DFT (r2SCAN) gives AuTi2S4 (Fd-3m) a formation energy of -1.2 eV per atom.
r2SCAN+rVV10 gives Tl4OBr2 (P21/m) a formation energy of -0.8 eV per atom.